r²SCAN run on PdSi [Pnma], freestanding nanowire (growth direction [100], diameter 0.45 nm), 6 atoms per repeat, as Pd3Si3 (remark: partly reconstructed from the ideal cut) finished: mean change in bond length on relaxing from the ideal cut = -5.3 %, largest distance between nuclei across the wire = 3.5 Å